a free-standing (011) film of 8 cation layers cut from monoclinic (P21/c) ZrO2, with 3 NH3 taken up on each face per 38 Å² cell | r²SCAN on r²SCAN+rVV10 geometries (remark: not checked against measurements) | γ_surf (mean of both faces, relative to the crystal and free NH3 at 0 K): 0.32 J m⁻² | E_rel w.r.t. monoclinic P21/c bulk and NH3(g) at 0 K: 95.4 meV per cation | ΔE_ads per NH3 vs. the bare slab (exothermic if negative): -1.000 eV
nonpolar o-phase (Pbcn) Hf0.5Zr0.5O2 (101) film with 5 layers of metal ions and vacuum on both sides, indexed with a = 4.9 Å, b = 5.7 Å, c = 5.2 Å, alternating Hf/Zr layers, no adsorbates | one-shot HSE06 on r²SCAN+rVV10 orbitals and geometries (remark: not checked against measurements; it may have no barrier to the lower form; only metastable) | γ_surf (mean of both faces): 1.59 J m⁻² | E − E(bulk monoclinic P21/c): 894.4 meV per cation
Pca2_1 HfO2 (111) slab in vacuum (8 cation layers), polar axis along c, 4 H2O adsorbed on each surface and 1 H⁺ transferred from the positive to the negative surface per 45 Å² cell | LDA on r²SCAN+rVV10 geometries (remark: not checked against measurements) | γ_surf (mean of both faces, relative to the crystal and free H2O at 0 K): -0.75 J m⁻² | E_rel w.r.t. monoclinic P21/c bulk and H2O(g) at 0 K: -82.1 meV per cation | polymorph energy of the bulk from which the slab was cut, measured from the monoclinic (P21/c) bulk: 48.6 meV per cation | cumulative H2O adsorption energy per cell on the initially bare film (negative if energetically favoured): -14.196 eV
substrate-free film of 10 cation planes cut parallel to (110) from a halite-type MgO crystal (Fm-3m), 2×2 surface unit cell, area 50 Å², HF adsorbed on both sides, 5 on each | r²SCAN+rVV10 (remark: not checked against measurements) | γ_surf (mean of both faces, relative to the crystal and free HF at 0 K): -1.75 J m⁻² | energy relative to the bulk rock salt (Fm-3m) phase and free HF at 0 K: -270.3 meV per cation | ΔE_ads per HF vs. the bare slab (exothermic if negative): -2.755 eV
free-standing (112)-oriented anatase TiO2 film (I41/amd, 6 cation layers thick), substitutional NH on O sites, 1 per side per 29 Å² cell | PBEsol on r²SCAN+rVV10 geometries (remark: not checked against measurements) | γ_surf (mean of both faces, relative to the crystal and free NH3 and H2O at 0 K): 1.45 J m⁻² | reaction energy ΔE per replacement of O with NH on the pristine film, consuming NH3 and releasing H2O (negative if favourable): 1.039 eV
Ta (Im-3m), (310) surface, unreconstructed, vicinal to (110) | r²SCAN+rVV10 on rescaled PBEsol geometries (remark: not checked against measurements) | γ_surf: 2.98 J m⁻² [expt.: Ta (Im-3m): mean surface energy = 2.5 J/m² (solid-vapor, at the melting point)]